Simulation summary

AM05 gives Re3TaTi (space group Fmm2, #42) (at 5 GPa) a D(E) averaged from about 0.2 eV below to about 0.2 eV above EF of 0.613 states/eV per atom. LDA (VWN) predicts that PtRu (space group P4/mmm, #123) has a D(E) averaged from about 0.2 eV below to about 0.2 eV above EF of 1.383 states/eV per atom and an avg. Fermi velocity vF of 4.718 10⁵ m/s. vdW-DF-cx gives Hf5Ni3 (space group P4/mmm) a D(E) averaged from about 0.2 eV below to about 0.2 eV above EF of 0.877 states/eV per atom. rSCAN predicts that rock-salt ScSe (space group Fm-3m, #225) (-1.5% biaxial strain in the (111) plane) has a D(E) averaged from about 0.2 eV below to about 0.2 eV above EF of 0.592 states/eV per atom, an avg. Fermi velocity vF of 6.604 10⁵ m/s, an E_strain of 3.563 meV per atom and a mean in-plane stress (negative in compression) of -1.686 GPa. MS0 predicts that AlMgPt2 (space group P4/mmm, #123) (-0.5% uniaxial strain along [001]) has a D(E) averaged from about 0.2 eV below to about 0.2 eV above EF of 0.251 states/eV per atom, an avg. Fermi velocity vF of 8.152 10⁵ m/s, an E_strain of 0.153 meV per atom and a uniaxial stress (+ tensile, − compressive) of -0.791 GPa. DFT (PBEsol) predicts that ordered Hf0.5Ti0.5N (space group Pmmn, #59) has a D(E) averaged from about 0.2 eV below to about 0.2 eV above EF of 0.355 states/eV per atom. HSE12s predicts that delafossite CoO2Pd (space group R-3m, #166) (+3% shear strain between [1-100] and [0001]) has a D(E) averaged from about 0.2 eV below to about 0.2 eV above EF of 0.071 states/eV per atom, an E_strain of 2.032 meV per atom and a shear stress τ of 2.167 GPa. DFT (PBEsol) predicts that Al2CoNi3 (space group P4mm, #99) has a D(E) averaged from about 0.2 eV below to about 0.2 eV above EF of 1.027 states/eV per atom, a spin polarization P close to the Fermi level of -34.77 % and a maximum spin magnetic moment on a single atom of 0.533 μ_B.